Simulation summary

Q: What does r²SCAN+D3(BJ) give for C18H4Cl4As4S4 (P-1) (-1.5% uniaxial strain along [001])?
A: The energy relative to the unstrained cell is 0.292 meV/atom and the uniaxial stress, positive in tension is -0.403 GPa.